- Rb₂BrCl₅ (010) surface (space group Pmn2₁, orthorhombic): r²SCAN+rVV10 surface energy per unit area 0.21 J m⁻²